| Formula | Functional | Remark | Result |
|---|---|---|---|
| single Al adatom at an Zn-substituted A-type step of Al(111), with every second edge atom replaced by Zn | r2SCAN+rVV10 | the adatom is metastable, as it's lower once it enters or rearranges the surface; the added element's arrangement is assumed | d(Zn)_min at the bottom of the step 2.63 Å; magnitude of the Hirshfeld spin moment at the step's foot 0.00 μB |
| lone V ad-atom on Zn(0001) | r2SCAN+rVV10 | - | closest Zn separation at the diffusion saddle point (lowest-barrier hop) 2.57 Å; z<sub>TS</sub> − z<sub>top</sub>(clean) for the lowest-barrier hop 1.94 Å; Bader charge at the saddle point for the most favorable hop 0.45 e; abs(m<sub>s</sub>) of the adatom from Hirshfeld partitioning, saddle point of the lowest-barrier hop 3.82 μB |